Computed values

Within r²SCAN+U, BaGd$_{2}$NiO$_{5}$ (space group Immm) is found to have an electrons per atom (filled shells, Ni 3d) of 8.2, a band centre from the valence band top (filled shells, Ni 3d) of -2.91 eV, an electrons per atom (filled shells, O 2p) of 5.0 and a band centre from the valence band top (filled shells, O 2p) of -2.38 eV.